Formula  Space group  Theory  Formation energy [eV/atom]
rhombohedral Fe₄GeTe₂  R3̄m  r2SCAN+rVV10  -0.05
MnFeF5  C2221  r2SCAN+U  -2.77
monoclinic CoVO(AsO₄)  C2/c  r2SCAN meta-GGA  -1.72
KNb2(CN)6  Amm2  r2SCAN meta-GGA  0.13